First-principles data

NaRh4Ge6 (I-42m) | DFT (r2SCAN) | formation energy: -0.43 eV/atom